{"formula": "cubic CsAu(110)/cubic InAs(110) interface", "xc": "r2SCAN+rVV10", "work of separation [J/m²]": 0.550, "shortest distance across [Å]": 2.81, "interface dipole [eV]": -2.01}
{"formula": "trigonal BaMg2Sb2(0001)/cubic BaZrO3(110) interface", "xc": "r2SCAN+rVV10 with HSE06 band edges", "valence offset (film less substrate) [eV]": 3.58, "conduction offset (film less substrate) [eV]": 0.0691}
{"formula": "hexagonal MoSe2(0001)/hexagonal CdSe(0001)B interface, lattice match 2", "xc": "r2SCAN+rVV10", "work of separation [J/m²]": 0.376, "shortest distance across [Å]": 2.77, "interface dipole [eV]": -0.405}
{"formula": "tetragonal Cu2ZnGeS4(001)/ferroelectric orthorhombic HfO2(100) interface", "xc": "r2SCAN+rVV10", "work of separation [J/m²]": 0.923, "shortest distance across [Å]": 2.01, "interface dipole [eV]": -0.0318}
{"formula": "Ge/Si on Si0.3125Ge0.6875(001)", "xc": "HSE06+SOC", "electron barrier from the first layer into the second [eV]": -0.715, "hole barrier from the first layer into the second [eV]": 0.685, "calculated first layer's gap [eV]": 0.699, "calculated second layer's gap [eV]": 0.669, "experiment": "the interface of Si with Ge: conduction band offset = 0.26 eV (in size, capacitance-voltage), valence band offset = 0.4 eV (Ge's edge is the higher, (111) face, approximate, Ge deposited on Si(111) 7x7, photoemission)"}
{"formula": "Fm-3m K2Te(111) on Pm-3m BaSnO3(100)", "xc": "r2SCAN+rVV10 with HSE06 band edges", "valence offset (film less substrate) [eV]": 1.27, "conduction offset (film less substrate) [eV]": 1.46}
{"formula": "film of tetragonal Zr2Ni(110) on orthorhombic Al4CO4(110)", "xc": "r2SCAN+rVV10 with HSE06 band edges", "remark": "this method failed a lab check: a barrier's change between two metals on one substrate", "electron barrier [eV]": 1.73, "hole barrier [eV]": 3.48}
{"formula": "scheelite CaWO4(001)/fluorite CaF2(110) interface, lattice match 3", "xc": "r2SCAN+rVV10 with HSE06 band edges", "valence offset (film less substrate) [eV]": 1.71, "conduction offset (film less substrate) [eV]": -2.20}
{"formula": "TiN(001) bonded to In2O3(11−20) (corundum structure)", "xc": "r2SCAN+rVV10", "remark": "this method failed a lab check: a work of adhesion's change between two substrates", "work of separation [J/m²]": 2.08, "work of adhesion (at most twice the metal's surface energy) [J/m²]": 2.08, "contact angle [degrees]": 80.4}
{"formula": "Mo(110) bonded to MgTiO3(10−14) (ilmenite type)", "xc": "r2SCAN+rVV10", "spacing [Å]": 1.47}
{"formula": "film of B2 HoRh(100) on orthorhombic SrBi2Ta2O9(100)", "xc": "r2SCAN+rVV10 with HSE06 band edges", "remark": "this method failed a lab check: a barrier's change between two metals on one substrate; 4f levels left out", "electron barrier [eV]": 0.162, "hole barrier [eV]": 3.57}
{"formula": "β-Al0.75Ga1.25O3/β-AlGaO3 on β-AlGaO3(001)", "xc": "a dielectric-dependent hybrid+SOC", "remark": "this method failed a lab check: barrier for holes", "hole barrier from the first layer into the second [eV]": 0.0741}
{"formula": "MoSi2-type TaNi2(110)/fcc Au(111) interface", "xc": "r2SCAN+rVV10", "work of separation [J/m²]": 3.38, "shortest distance across [Å]": 2.56, "contact potential [eV]": -0.342}
{"formula": "Pb(111) bonded to ZrO2(001) (tetragonal zirconia structure)", "xc": "r2SCAN+rVV10", "spacing [Å]": 2.92}
{"formula": "Cmcm InVO4(010) on Fd-3m Si(111)", "xc": "r2SCAN+rVV10", "work of separation [J/m²]": 2.45, "shortest distance across [Å]": 1.69, "interface dipole [eV]": 2.34}
{"formula": "tetragonal TeO2(101)/cubic NaF(100) interface", "xc": "r2SCAN+rVV10", "work of separation [J/m²]": 0.357, "shortest distance across [Å]": 2.44, "interface dipole [eV]": 0.603}
{"formula": "Pd2TiIn", "sg": "Fm-3m", "xc": "r2SCAN", "density [g/cm³]": 9.51, "energy above competing phases [meV/atom]": -26, "cohesive energy [eV/atom]": 4.44, "states at Fermi level [per eV per atom]": 0.84}
{"formula": "cubic PtP2(110)/tetragonal SnO2(100) interface", "xc": "r2SCAN+rVV10 with HSE06 band edges", "valence offset (film less substrate) [eV]": 2.14, "conduction offset (film less substrate) [eV]": 1.05}
{"formula": "cubic SrS(100)/rhombohedral InF3(11-20) interface", "xc": "r2SCAN+rVV10 with HSE06 band edges", "valence offset (film less substrate) [eV]": 5.28, "conduction offset (film less substrate) [eV]": 2.25}
{"formula": "Fm-3m LiF(100) on C2/m Gd3BiO3(100)", "xc": "r2SCAN+rVV10 with HSE06 band edges", "remark": "4f levels left out", "valence offset (film less substrate) [eV]": -8.17, "conduction offset (film less substrate) [eV]": 3.05}
{"formula": "monoclinic MoO2(010)/hcp Er(0001) interface", "xc": "r2SCAN+rVV10", "work of separation [J/m²]": 3.86, "shortest distance across [Å]": 2.13, "contact potential [eV]": 2.81}
{"formula": "tetragonal ZnSnAs2(100)/kesterite Cu2ZnGeTe4(100) interface", "xc": "r2SCAN+rVV10", "work of separation [J/m²]": 1.53, "shortest distance across [Å]": 2.35, "interface dipole [eV]": -0.0263}
{"formula": "antiperovskite Ti3AlN(100)/chalcopyrite CuInTe2(001) interface", "xc": "r2SCAN+rVV10", "shortest distance across [Å]": 2.66, "interface dipole [eV]": -0.956}
{"formula": "film of tetragonal YSi2(001) on orthorhombic BaGeO3(001), lattice match 2", "xc": "r2SCAN+rVV10 with HSE06 band edges", "remark": "this method failed a lab check: a barrier's change between two metals on one substrate", "electron barrier [eV]": 0.946, "hole barrier [eV]": 4.56}
{"formula": "TaN(10-11) [P-6m2]/rhombohedral LaCuO2(01-12) interface", "xc": "r2SCAN+rVV10", "shortest distance across [Å]": 2.06, "interface dipole [eV]": 1.83}
{"formula": "P4/mmm CoPt(001) on I41/a SrWO4(001)", "xc": "r2SCAN+rVV10", "shortest distance across [Å]": 1.94, "interface dipole [eV]": 0.433}
{"formula": "Fm-3m NaCl(100) on R-3c LaAlO3(01-12)", "xc": "r2SCAN+rVV10", "shortest distance across [Å]": 2.24}
{"formula": "P2/c GdTaO4(010) on R-3m SnSb2Te4(0001)", "xc": "r2SCAN+rVV10", "work of separation [J/m²]": 0.361, "shortest distance across [Å]": 3.14, "interface dipole [eV]": 0.155}
{"formula": "monoclinic NbSb2(20-1)/triclinic HfZrO4(001) [baddeleyite (001)] interface", "xc": "r2SCAN+rVV10", "remark": "this method failed a lab check: work of separation", "work of separation [J/m²]": 0.966}
{"formula": "cubic NbC(100)/tetragonal GeO2(100) interface", "xc": "r2SCAN+rVV10", "shortest distance across [Å]": 2.06, "interface dipole [eV]": -2.16}
{"formula": "In0.1875Al0.3125Ga0.5Sb/GaAs0.0625Sb0.9375 on GaAs0.0625Sb0.9375(001)", "xc": "HSE06+SOC", "electron barrier from the first layer into the second [eV]": -0.336, "hole barrier from the first layer into the second [eV]": -0.0292, "calculated first layer's gap [eV]": 0.926, "calculated second layer's gap [eV]": 0.561}
{"formula": "β-Al0.75Ga1.25O3/β-Ga2O3 on β-Al0.75Ga1.25O3(−201)", "xc": "a dielectric-dependent hybrid+SOC", "remark": "this method failed a lab check: barrier for holes", "hole barrier from the first layer into the second [eV]": -0.139}